compound; system; functional; remark; result
gaseous CoCp(CO); name: carbonyl(cyclopentadienyl)cobalt; binary-encounter-Bethe (BEB) theory on G0W0 levels//ωB97X-D3(BJ); not checked against measurements; "peak total electron-impact ionization cross section 18.8 Å²; electron energy at the peak of the ionization cross section 86 eV"
gaseous AlCl(NH2)2; name: diamidochloroaluminium; binary-encounter-Bethe (BEB) theory on G0W0 levels//ωB97X-D3(BJ); this method missed its lab check; peak total electron-impact ionization cross section 11.8 Å²
gaseous SnMe2(NH2)2; name: diamidodimethyltin; binary-encounter-Bethe (BEB) theory on Hartree-Fock orbitals with an ωB97M-V threshold; this method missed its lab check; peak total electron-impact ionization cross section 14.9 Å²
gaseous NF2Br; name: bromodifluoroamine; binary-encounter-Bethe (BEB) theory on G0W0 levels//ωB97X-D3(BJ); this method missed its lab check; peak total electron-impact ionization cross section 7.73 Å²
gaseous SiH2(SMe); name: dihydrido(methanethiolato)silicon; binary-encounter-Bethe (BEB) theory on G0W0 levels//ωB97X-D3(BJ); this method missed its lab check; peak total electron-impact ionization cross section 11.7 Å²
gaseous AsClBr; name: bromochloroarsenic; binary-encounter-Bethe (BEB) theory on Hartree-Fock orbitals with an ωB97M-V threshold; this method missed its lab check; peak total electron-impact ionization cross section 10.7 Å²
gaseous HfMe(NMe2); name: (dimethylamido)(methyl)hafnium; binary-encounter-Bethe (BEB) theory on G0W0 levels//ωB97X-D3(BJ); "not checked against measurements; the spin-orbit correction may lower a closed shell slightly too much"; "peak total electron-impact ionization cross section 18.6 Å²; electron energy at the peak of the ionization cross section 64 eV"
gaseous InH(OEt); name: ethoxohydridoindium; binary-encounter-Bethe (BEB) theory on Hartree-Fock orbitals with an ωB97M-V threshold; this method missed its lab check; peak total electron-impact ionization cross section 11.4 Å²
gaseous Nb(NtBu)H3; name: (tert-butylimido)trihydridoniobium; binary-encounter-Bethe (BEB) theory on G0W0 levels//ωB97X-D3(BJ); not checked against measurements; "peak total electron-impact ionization cross section 20.4 Å²; electron energy at the peak of the ionization cross section 70 eV"
gaseous NbF5(PMe3); name: pentafluoro(trimethylphosphine)niobium; binary-encounter-Bethe (BEB) theory on G0W0 levels//ωB97X-D3(BJ); not checked against measurements; "peak total electron-impact ionization cross section 22.0 Å²; electron energy at the peak of the ionization cross section 92 eV"
gaseous SiF3(OEt); name: ethoxytrifluorosilane; binary-encounter-Bethe (BEB) theory on Hartree-Fock orbitals with an ωB97M-V threshold; this method missed its lab check; peak total electron-impact ionization cross section 10.8 Å²
gaseous BMe(NH2)2; name: diamino(methyl)borane; binary-encounter-Bethe (BEB) theory on G0W0 levels//ωB97X-D3(BJ); this method missed its lab check; peak total electron-impact ionization cross section 10.8 Å²
gaseous PH2Me; name: methylphosphine; binary-encounter-Bethe (BEB) theory on G0W0 levels//ωB97X-D3(BJ); this method missed its lab check; peak total electron-impact ionization cross section 7.88 Å²
gaseous PCl5; name: phosphorus pentachloride; binary-encounter-Bethe (BEB) theory on Hartree-Fock orbitals with an ωB97M-V threshold; this method missed its lab check; peak total electron-impact ionization cross section 17.7 Å²
gaseous AlMe2(NH3); name: amminedimethylaluminium; binary-encounter-Bethe (BEB) theory on Hartree-Fock orbitals with an ωB97M-V threshold; this method missed its lab check; peak total electron-impact ionization cross section 13.3 Å²
gaseous LaCl3(py); name: trichloro(pyridine)lanthanum; binary-encounter-Bethe (BEB) theory on G0W0 levels//ωB97X-D3(BJ); not checked against measurements; "peak total electron-impact ionization cross section 28.7 Å²; electron energy at the peak of the ionization cross section 70 eV"
gaseous Hf(vinyl)(NMe2)3; name: tris(dimethylamido)(vinyl)hafnium; binary-encounter-Bethe (BEB) theory on G0W0 levels//ωB97X-D3(BJ); not checked against measurements; "peak total electron-impact ionization cross section 37.2 Å²; electron energy at the peak of the ionization cross section 71 eV"
gaseous InCl2(NMe3); name: dichloro(trimethylamine)indium; binary-encounter-Bethe (BEB) theory on G0W0 levels//ωB97X-D3(BJ); this method missed its lab check; peak total electron-impact ionization cross section 22.6 Å²
gaseous GeH2; name: germylene; binary-encounter-Bethe (BEB) theory on G0W0 levels//ωB97X-D3(BJ); this method missed its lab check; peak total electron-impact ionization cross section 5.17 Å²